When Ga3O3(PO4) (R3m) is measured, the density is 4.843 g/cm³ (trigonal, calculated from X-ray cell). When Ga3O3(PO4) (R3m) is calculated with r2SCAN+rVV10, the ρ_calc is 4.85 g/cm³, the ΔE vs. competing phases is -7 meV atom⁻¹ and the crystal binding energy relative to isolated atoms is 5.23 eV per atom.
We ran r2SCAN+rVV10 on Sr2Pd2Sb (C2/c) and found that its ρ_calc is 6.86 g/cm³, its ΔE vs. competing phases is 57 meV atom⁻¹, its crystal binding energy relative to isolated atoms is 3.98 eV per atom and its electronic density of states at the Fermi level N(EF) is 0.40 per eV per atom.
When BaCuSb2 (P4/nmm) is calculated with r2SCAN+rVV10, the ρ_calc is 6.46 g/cm³, the ΔE vs. competing phases is 54 meV atom⁻¹, the crystal binding energy relative to isolated atoms is 3.62 eV per atom and the electronic density of states at the Fermi level N(EF) is 0.51 per eV per atom.
We ran DFT (r2SCAN) on ScSb15O24 (Pm) and found that its ρ_calc is 5.47 g/cm³, its ΔE vs. competing phases is 62 meV atom⁻¹ and its crystal binding energy relative to isolated atoms is 4.26 eV per atom.